Task: estimate the SevenNet-0+D3(BJ) (machine-learned potential) result for triclinic Re2SeTe3 (P-1, no. 2).
Answer: formation energy from the elements -0.21 eV/atom

Q: What does PBEsol give for tetragonal Sc2VAsO8 (I-4m2, no. 119)?
A: The formation energy from the elements is -2.62 eV/atom.

Q: What does r2SCAN give for tetragonal CaCu2O2 (I41/amd, no. 141)?
A: The formation energy from the elements is -1.56 eV/atom.

Task: estimate the r²SCAN+SOC result for tetragonal LaRhPdP2 (P4/nmm, no. 129).
Answer: formation energy from the elements -1.21 eV/atom

Q: What does r²SCAN+rVV10 give for orthorhombic Ta3VPt8Ni4 (I222, no. 23) (remark: doubtful: it includes the strain energy of another functional's geometry)?
A: The formation energy from the elements is -0.58 eV/atom.

Task: estimate the optPBE-vdW result for Mo2C (P-31m) (remark: doubtful: it includes the strain energy of another functional's geometry).
Answer: formation energy from the elements -0.16 eV/atom
Measurements on Mo2C (hexagonal, P63/mmc) find a formation enthalpy of -11 kcal/mol.

Q: What does r²SCAN+D4 give for orthorhombic SrZn2Al5 (Immm, no. 71)?
A: The formation energy from the elements is -0.16 eV/atom.

Q: What does HSE06 give for monoclinic La2SiO5 (P21/c, no. 14)?
A: The formation energy from the elements is -3.47 eV/atom.

Task: estimate the LDA result for triclinic LaY3Cu4S4Te4 (P1, no. 1) (remark: doubtful: it includes the strain energy of another functional's geometry).
Answer: formation energy from the elements -1.28 eV/atom

Q: What does PBEsol give for Hf5ZrO6 (P-6)?
A: The formation energy from the elements is -2.69 eV/atom.

Task: estimate the PET-MAD-S 1.6 (machine-learned potential) result for triclinic Sn2PbGe2STe4 (P1, no. 1).
Answer: formation energy from the elements -0.24 eV/atom

Task: estimate the r²SCAN+SOC result for monoclinic Ir8SiGe3 (Pm, no. 6) (remark: doubtful: it includes the strain energy of another functional's geometry).
Answer: formation energy from the elements -0.16 eV/atom

Task: estimate the HSE06 result for triclinic CoPd2Sb8 (P-1, no. 2) (remark: doubtful: it includes the strain energy of another functional's geometry).
Answer: formation energy from the elements -0.14 eV/atom

Task: estimate the r2SCAN result for orthorhombic Sc2Co2Zn (Immm, no. 71).
Answer: formation energy from the elements -0.26 eV/atom

Q: What does PET-OMat-S (machine-learned potential) give for MgSc3Au2 (P4/mmm)?
A: The formation energy from the elements is -0.57 eV/atom.

Q: What does PBEsol give for triclinic Cd2Pb4Sn6Te10SeS (P1, no. 1)?
A: The formation energy from the elements is -0.32 eV/atom.